Simulation summary

When an orthorhombic (Pca2_1) HfO<sub>2</sub>(001) ferroelectric capacitor with Hf-terminated HfN(111) electrodes at zero bias (8 cation planes thick, rock-salt HfN strained to fit the film, abrupt single-domain model, polarization counted from cubic fluorite) is calculated with RPBE on r2SCAN+rVV10 geometries (remark: not checked against measurements; the electrode is strained by up to 5.8%), the out-of-plane electric field in the film (negative if it opposes the polarization) is 4.1 MV/cm.
We ran r2SCAN+rVV10 on a short-circuited Rh(001)/PbTiO<sub>3</sub>(001)/Rh(001) capacitor with a tetragonal P4mm film (16 cation planes thick, ending in TiO2 below and PbO above, fcc Rh strained to fit the film, abrupt single-domain model, polarized away from the top interface) (remark: not checked against measurements; carriers spilled into the film in r2SCAN+rVV10, so barriers and fields reflect a pinned band edge, not the interface) and found that its out-of-plane electric field in the film (negative if it opposes the polarization) is -4.4 MV/cm.
When a shorted capacitor of wurtzite Al0.67Sc0.33N (0001) between Pt(111) electrodes (8 cation planes thick, ordered alloy with zigzag chains of the rarer cation, fcc Pt strained to fit the film, abrupt single-domain model, with Nb in place of the metal of the electrode's first plane at its top interface, polarized away from the top interface) is calculated with r2SCAN+rVV10 (remark: not checked against measurements; an electrode reconstructed), the out-of-plane electric field in the film (negative if it opposes the polarization) is 8.3 MV/cm.
We ran TASK on r2SCAN+rVV10 geometries on a short-circuited W(110)/ZrO<sub>2</sub>(001)/W(110) capacitor with a polar Pca2_1 film (8 cation planes thick, bcc W strained to fit the film, abrupt single-domain model, polarization counted from cubic fluorite, with 1/2 O added for each outermost cation at its top interface, polarized away from the top interface) (remark: not checked against measurements) and found that its out-of-plane electric field in the film (negative if it opposes the polarization) is 2.4 MV/cm.
When a polar Pca2_1 Hf<sub>0.5</sub>Zr<sub>0.5</sub>O<sub>2</sub>(001) slab between two RuAl(110) electrodes held at the same potential (8 cation planes thick, ordered alloy, CsCl-type RuAl strained to fit the film, abrupt single-domain model, polarization counted from cubic fluorite, with 1/2 O added and 1/2 H added for each outermost cation at its top interface, polarized away from the top interface) is calculated with TASK on r2SCAN+rVV10 geometries (remark: not checked against measurements), the out-of-plane electric field in the film (negative if it opposes the polarization) is 0.4 MV/cm.
When an orthorhombic (Pca2_1) Hf<sub>0.5</sub>Zr<sub>0.5</sub>O<sub>2</sub>(001) ferroelectric capacitor with Ti-terminated TiN(111) electrodes at zero bias (8 cation planes thick, ordered alloy, rock-salt TiN strained to fit the film, abrupt single-domain model, polarization counted from cubic fluorite, with Ta in place of all the outermost cations and 1/2 O added for each outermost cation at its top interface, polarized away from the top interface) is calculated with r2SCAN+rVV10 (remark: not checked against measurements; the film became distorted at an interface), the out-of-plane electric field in the film (negative if it opposes the polarization) is -5.3 MV/cm.
When a short-circuited TaC(111)/Al<sub>0.75</sub>Y<sub>0.25</sub>N(0001)/TaC(111) capacitor with a wurtzite film and C-terminated electrodes (8 cation planes thick, ordered alloy with zigzag chains of the rarer cation, rock-salt TaC strained to fit the film, abrupt single-domain model) is calculated with LDA on r2SCAN+rVV10 geometries (remark: not checked against measurements; the electrode is strained by up to 6.2%), the out-of-plane electric field in the film (negative if it opposes the polarization) is 4.5 MV/cm.
We ran r2SCAN+rVV10 on a wurtzite-type Al<sub>0.86</sub>B<sub>0.14</sub>N(0001) layer contacted on both sides by grounded WSi<sub>2</sub>(110) electrodes (8 cation planes thick, ordered alloy with zigzag chains of the rarer cation, tetragonal WSi2 strained to fit the film, single domain) (remark: not checked against measurements; an interface reacted) and found that its out-of-plane electric field in the film (negative if it opposes the polarization) is -3.0 MV/cm.
We ran RPBE on r2SCAN+rVV10 geometries on a short-circuited W(110)/Hf<sub>0.5</sub>Zr<sub>0.5</sub>O<sub>2</sub>(001)/W(110) capacitor with a polar Pca2_1 film (8 cation planes thick, ordered alloy, bcc W strained to fit the film, single domain, polarization counted from cubic fluorite, with Si in place of all the outermost cations at its top interface, polarized toward the top interface) (remark: not checked against measurements) and found that its out-of-plane electric field in the film (negative if it opposes the polarization) is -0.6 MV/cm.
We ran LDA on r2SCAN+rVV10 geometries on a RhAl(001)/KNbO<sub>3</sub>(001)/RhAl(001) capacitor (P4mm film, Rh-terminated electrodes) under short-circuit boundary conditions (16 cation planes thick, ending in NbO2 below and KO above, CsCl-type RhAl strained to fit the film, abrupt single-domain model, polarized toward the top interface) (remark: not checked against measurements; the electrode is strained by up to 5.6%; sensitive to the k-mesh; carriers spilled into the film in r2SCAN+rVV10, so barriers and fields reflect a pinned band edge, not the interface) and found that its out-of-plane electric field in the film (negative if it opposes the polarization) is -0.5 MV/cm.
When a Pca2_1 Hf<sub>0.5</sub>Zr<sub>0.5</sub>O<sub>2</sub>(111) ferroelectric capacitor with Ir(111) electrodes under short-circuit boundary conditions (6 cation planes thick, ordered alloy, fcc Ir strained to fit the film, abrupt single-domain model, polarization counted from cubic fluorite, with 1/2 O removed and 1/2 F added for each outermost cation at its top interface, polarized toward the top interface) is calculated with TASK on r2SCAN+rVV10 geometries (remark: not checked against measurements), the out-of-plane electric field in the film (negative if it opposes the polarization) is -0.3 MV/cm.
When a wurtzite-phase AlN (0001) layer between two grounded Ru (0001) contacts (8 cation planes thick, hcp Ru strained to fit the film, abrupt single-domain model, with 1/3 N added for each outermost cation at its top interface, polarized away from the top interface) is calculated with RPBE on r2SCAN+rVV10 geometries (remark: not checked against measurements), the out-of-plane electric field in the film (negative if it opposes the polarization) is 3.9 MV/cm.
We ran RPBE on r2SCAN+rVV10 geometries on a short-circuited Pt(001)/BaTiO<sub>3</sub>(001)/Pt(001) capacitor with a tetragonal P4mm film (25 cation planes thick, ending in BaO, fcc Pt strained to fit the film, abrupt single-domain model) (remark: not checked against measurements) and found that its out-of-plane electric field in the film (negative if it opposes the polarization) is 0.9 MV/cm.
When an orthorhombic (Pca2_1) ZrO<sub>2</sub>(001) ferroelectric capacitor with Ti-terminated TiN(111) electrodes at zero bias (8 cation planes thick, rock-salt TiN strained to fit the film, abrupt single-domain model, polarization counted from cubic fluorite, with 1/2 O removed and 1/2 F added for each outermost cation at its top interface, polarized away from the top interface) is calculated with TASK on r2SCAN+rVV10 geometries (remark: not checked against measurements; a band edge is near the Fermi level in r2SCAN+rVV10, so carriers may spill into the film), the out-of-plane electric field in the film (negative if it opposes the polarization) is -4.4 MV/cm.
We ran r2SCAN+rVV10 on a NiAl(001)/PbTiO<sub>3</sub>(001)/NiAl(001) capacitor (P4mm film, Ni-terminated electrodes) under short-circuit boundary conditions (16 cation planes thick, ending in TiO2 below and PbO above, CsCl-type NiAl strained to fit the film, abrupt single-domain model, polarized toward the top interface) (remark: not checked against measurements) and found that its out-of-plane electric field in the film (negative if it opposes the polarization) is -1.8 MV/cm.
We ran RPBE on r2SCAN+rVV10 geometries on a short-circuited Ru(0001)/ZrO<sub>2</sub>(111)/Ru(0001) capacitor with a polar Pca2_1 film (6 cation planes thick, hcp Ru strained to fit the film, abrupt single-domain model, polarization counted from cubic fluorite, with 1/2 N added for each outermost cation at its top interface, polarized away from the top interface) (remark: not checked against measurements) and found that its out-of-plane electric field in the film (negative if it opposes the polarization) is -0.2 MV/cm.
When a shorted capacitor of polar (Pca21) Hf0.5Zr0.5O2 (001) on Ti-ended TiN(111) and under Al(111) (8 cation planes thick, ordered alloy, rock-salt TiN and fcc Al strained to fit the film, abrupt single-domain model, polarization counted from cubic fluorite, polarized toward the top interface) is calculated with TASK on r2SCAN+rVV10 geometries (remark: not checked against measurements; the top electrode is strained by up to 6.9%; an electrode reconstructed), the out-of-plane electric field in the film (negative if it opposes the polarization) is 4.5 MV/cm.
We ran LDA on r2SCAN+rVV10 geometries on a Pca2_1 Hf<sub>0.5</sub>Zr<sub>0.5</sub>O<sub>2</sub>(111) ferroelectric capacitor with Pt(111) electrodes under short-circuit boundary conditions (6 cation planes thick, ordered alloy, fcc Pt strained to fit the film, abrupt single-domain model, polarization counted from cubic fluorite, with Al in place of all the outermost cations and 1/2 O removed for each outermost cation at its top interface, polarized away from the top interface) (remark: not checked against measurements; an electrode reconstructed) and found that its out-of-plane electric field in the film (negative if it opposes the polarization) is -0.5 MV/cm.
We ran RPBE on r2SCAN+rVV10 geometries on a short-circuited Mo(110)/ZrO<sub>2</sub>(001)/Mo(110) capacitor with a polar Pca2_1 film (8 cation planes thick, bcc Mo strained to fit the film, abrupt single-domain model, polarization counted from cubic fluorite, with 1/2 O removed and 1/2 N added for each outermost cation at its top interface, polarized away from the top interface) (remark: not checked against measurements) and found that its out-of-plane electric field in the film (negative if it opposes the polarization) is 0.5 MV/cm.
We ran PBEsol on r2SCAN+rVV10 geometries on a shorted capacitor of polar (Pca21) HfO2 (111) between Ru(0001) electrodes (6 cation planes thick, hcp Ru strained to fit the film, abrupt single-domain model, polarization counted from cubic fluorite, with 1/2 H added for each outermost cation at its top interface, polarized toward the top interface) (remark: not checked against measurements) and found that its out-of-plane electric field in the film (negative if it opposes the polarization) is 0.7 MV/cm.
We ran r2SCAN+rVV10 on a shorted capacitor of wurtzite Al0.67Sc0.33N (0001) on Pt(111) and under W-ended WN(0001) (8 cation planes thick, ordered alloy with zigzag chains of the rarer cation, fcc Pt and NiAs-type WN strained to fit the film, abrupt single-domain model, polarized away from the top interface) (remark: not checked against measurements) and found that its out-of-plane electric field in the film (negative if it opposes the polarization) is 8.5 MV/cm.
When a shorted capacitor of polar (Pca21) ZrO2 (001) between Ta-ended TaN(111) electrodes (8 cation planes thick, rock-salt TaN strained to fit the film, abrupt single-domain model, polarization counted from cubic fluorite) is calculated with RPBE on r2SCAN+rVV10 geometries (remark: not checked against measurements; an electrode reconstructed), the out-of-plane electric field in the film (negative if it opposes the polarization) is 4.1 MV/cm.
We ran RPBE on r2SCAN+rVV10 geometries on a short-circuited Mo(110)/Hf<sub>0.5</sub>Zr<sub>0.5</sub>O<sub>2</sub>(001)/Mo(110) capacitor with a polar Pca2_1 film (8 cation planes thick, ordered alloy, bcc Mo strained to fit the film, abrupt single-domain model, polarization counted from cubic fluorite, with Ta in place of all the outermost cations and 1/2 O added for each outermost cation at its top interface, polarized toward the top interface) (remark: not checked against measurements) and found that its out-of-plane electric field in the film (negative if it opposes the polarization) is -1.2 MV/cm.
We ran PBEsol on r2SCAN+rVV10 geometries on a polar Pca2_1 HfO<sub>2</sub>(001) slab between two RuAl(110) electrodes held at the same potential (8 cation planes thick, CsCl-type RuAl strained to fit the film, abrupt single-domain model, polarization counted from cubic fluorite) (remark: not checked against measurements) and found that its out-of-plane electric field in the film (negative if it opposes the polarization) is 3.6 MV/cm.
We ran r2SCAN+rVV10 on a short-circuited TiN(111)/Al<sub>0.67</sub>Sc<sub>0.33</sub>N(0001)/TiN(111) capacitor with a wurtzite film and Ti-terminated electrodes (8 cation planes thick, ordered alloy with zigzag chains of the rarer cation, rock-salt TiN strained to fit the film, abrupt single-domain model, with Sc in place of all the outermost cations at its top interface, polarized away from the top interface) (remark: not checked against measurements; the electrode is strained by up to 5.6%; carriers spilled into the film in r2SCAN+rVV10, so barriers and fields reflect a pinned band edge, not the interface) and found that its out-of-plane electric field in the film (negative if it opposes the polarization) is 14.4 MV/cm.
We ran RPBE on r2SCAN+rVV10 geometries on a RhAl(001)/PbZr<sub>0.5</sub>Ti<sub>0.5</sub>O<sub>3</sub>(001)/RhAl(001) capacitor (P4mm film, Rh-terminated electrodes) under short-circuit boundary conditions (16 cation planes thick, ending in (Zr,Ti)O2 below and PbO above, ordered alloy, CsCl-type RhAl strained to fit the film, abrupt single-domain model, polarized toward the top interface) (remark: not checked against measurements; the electrode is strained by up to 5.2%) and found that its out-of-plane electric field in the film (negative if it opposes the polarization) is -1.5 MV/cm.
We ran RPBE on r2SCAN+rVV10 geometries on an orthorhombic (Pca2_1) Hf<sub>0.5</sub>Zr<sub>0.5</sub>O<sub>2</sub>(001) ferroelectric capacitor with O-terminated IrO<sub>2</sub>(100) electrodes at zero bias (8 cation planes thick, ordered alloy, rutile IrO2 strained to fit the film, abrupt single-domain model, polarization counted from cubic fluorite, with 1/2 O removed for each outermost cation at its top interface, polarized toward the top interface) (remark: not checked against measurements; an electrode reconstructed; the film became distorted at an interface) and found that its out-of-plane electric field in the film (negative if it opposes the polarization) is -9.7 MV/cm.
When a shorted capacitor of polar (Pca21) HfO2 (001) between Cr(110) electrodes (8 cation planes thick, bcc Cr strained to fit the film, abrupt single-domain model, polarization counted from cubic fluorite) is calculated with PBEsol on r2SCAN+rVV10 geometries (remark: not checked against measurements; the electrode is strained by up to 5.4%; sensitive to spin), the out-of-plane electric field in the film (negative if it opposes the polarization) is 0.9 MV/cm.
When a wurtzite-phase Al<sub>0.75</sub>Y<sub>0.25</sub>N (0001) layer between two grounded Zr (0001) contacts (8 cation planes thick, ordered alloy with zigzag chains of the rarer cation, hcp Zr strained to fit the film, single domain) is calculated with PBEsol on r2SCAN+rVV10 geometries (remark: not checked against measurements; an interface reacted; a band edge is near the Fermi level in r2SCAN+rVV10, so carriers may spill into the film), the out-of-plane electric field in the film (negative if it opposes the polarization) is 6.2 MV/cm.
We ran RPBE on r2SCAN+rVV10 geometries on (001)-oriented tetragonal P4mm PbTiO<sub>3</sub> sandwiched between a SrO-terminated SrRuO<sub>3</sub>(001) bottom electrode and a SrO-terminated SrVO<sub>3</sub>(001) top electrode, electrodes shorted (17 cation planes thick, ending in TiO2, cubic perovskite SrRuO3 and cubic perovskite SrVO3 strained to fit the film, abrupt single-domain model, polarized away from the top interface) (remark: not checked against measurements; carriers spilled into the film in r2SCAN+rVV10, so barriers and fields reflect a pinned band edge, not the interface) and found that its out-of-plane electric field in the film (negative if it opposes the polarization) is -3.4 MV/cm.
We ran r2SCAN+rVV10 on a short-circuited TiC(111)/ZnO(0001)/TiC(111) capacitor with a wurtzite film and C-terminated electrodes (8 cation planes thick, rock-salt TiC strained to fit the film, abrupt single-domain model) (remark: not checked against measurements; the electrode is strained by up to 5.7%; an electrode reconstructed; sensitive to the k-mesh; a band edge is near the Fermi level in r2SCAN+rVV10, so carriers may spill into the film) and found that its out-of-plane electric field in the film (negative if it opposes the polarization) is 4.7 MV/cm.
When a shorted capacitor of polar (Pca21) HfO2 (001) between Au(111) electrodes (8 cation planes thick, fcc Au strained to fit the film, abrupt single-domain model, polarization counted from cubic fluorite) is calculated with PBEsol on r2SCAN+rVV10 geometries (remark: not checked against measurements; an electrode reconstructed), the out-of-plane electric field in the film (negative if it opposes the polarization) is 0.7 MV/cm.